Simulation summary

compound  symmetry  system  method  remark  result
(100)-oriented TiVAs surface  P4/nmm, No. 129  film thickness 8.9 Å  DFT (r2SCAN)  -  electronic DOS in a window of about ±0.2 eV centered on the Fermi energy 0.719 states/eV per atom
BaPt<sub>2</sub>Zn<sub>4</sub>  -  (100)-cut slab, approximately 8 Å thick, indexed in the ordered unit cell, with Mg on the outermost Zn sites  HSEsol  -  electronic DOS in a window of about ±0.2 eV centered on the Fermi energy 0.334 states/eV per atom
(11-20)-oriented CaAu<sub>2</sub>AgAl<sub>2</sub> surface  P-3m1, No. 164  film thickness 4.4 Å  rMS-RPBEl  doubtful  electronic DOS in a window of about ±0.2 eV centered on the Fermi energy 0.643 states/eV per atom
(001)-oriented Ta<sub>2</sub>Al surface  I4<sub>1</sub>/amd, No. 141  film thickness 19.4 Å  hybrid DFT (HSE06)  -  electronic DOS in a window of about ±0.2 eV centered on the Fermi energy 0.407 states/eV per atom
ScZrAl  I4mm  (100) surface, 11.0 Å film  hybrid DFT (HSE06)  -  electronic DOS in a window of about ±0.2 eV centered on the Fermi energy 0.730 states/eV per atom
(001)-oriented SrCu<sub>2</sub>In<sub>5</sub> surface  C2/m, No. 12  film thickness 4.0 Å  DFT (PBEsol)  -  electronic DOS in a window of about ±0.2 eV centered on the Fermi energy 0.884 states/eV per atom
VIr2Zn  P4/mmm  (110) surface, 3.9 Å film  DFT (r2SCAN)  -  electronic DOS in a window of about ±0.2 eV centered on the Fermi energy 0.703 states/eV per atom
Zr2PtPdGa2  P-6m2  (11-20) surface, 4.5 Å film  r2SCAN+SOC  -  electronic DOS in a window of about ±0.2 eV centered on the Fermi energy 0.950 states/eV per atom
Zr<sub>2</sub>PdAl  -  (110)-cut slab, thickness of about 11 Å, with substitution of the outermost Al by Si  DFT (r2SCAN)  -  electronic DOS in a window of about ±0.2 eV centered on the Fermi energy 0.742 states/eV per atom
Ti2CO  I41/amd  -  DFT (r2SCAN)  -  electronic DOS in a window of about ±0.2 eV centered on the Fermi energy 0.372 states/eV per atom
(110)-oriented RhPdNiAl surface  F-43m, No. 216  film thickness 6.3 Å  DFT (r2SCAN)  -  electronic DOS in a window of about ±0.2 eV centered on the Fermi energy 0.542 states/eV per atom; spin polarisation near the Fermi level -43.50 %; largest local spin magnetic moment μ<sub>spin</sub> 0.944 μB
LaPtAuAl<sub>2</sub>  -  (100)-cut slab, approximately 9 Å thick, indexed in the ordered unit cell, with Ga on the outermost Al sites  DFT (PBEsol)  -  electronic DOS in a window of about ±0.2 eV centered on the Fermi energy 0.623 states/eV per atom
SrRhAs  P63/mmc  (11-20) surface, 8.3 Å film  hybrid DFT (HSE06)  -  electronic DOS in a window of about ±0.2 eV centered on the Fermi energy 0.524 states/eV per atom
Ir3Rh  Pm-3m  -  MS1  -  electronic DOS in a window of about ±0.2 eV centered on the Fermi energy 0.974 states/eV per atom
ZrTa2Ir2Ga2  R-3m  -  hybrid DFT (HSE06)  -  electronic DOS in a window of about ±0.2 eV centered on the Fermi energy 0.164 states/eV per atom
(101)-oriented Ru<sub>2</sub>CuAl<sub>3</sub> surface  P4/mmm, No. 123  film thickness 11.4 Å  hybrid DFT (HSE06)  -  electronic DOS in a window of about ±0.2 eV centered on the Fermi energy 0.277 states/eV per atom